| Formula | System | Method | Remark | Harmonic frequency [cm^-1] | Harmonic freq. (deuterated, H → D) [cm^-1] |
|---|---|---|---|---|---|
| hydroxylated α-cristobalite SiO2(101) (single silanols, 4.9 OH/nm²) | band of the antisymmetric Ge-O stretch of OH bonded to Ge (one mode per cell) at the reacting site before the step Ge-O-H* + HfCl4 → Ge-O-HfCl3* + HCl (earlier: GeCl4 binds at O-H and loses Cl as HCl, then H2O replaces the grafted group's Cl with OH, releasing HCl (three times)), 1.6 nm² cell | r2SCAN+rVV10 | such values missed their lab check in r2SCAN+rVV10 | 771 | 758 |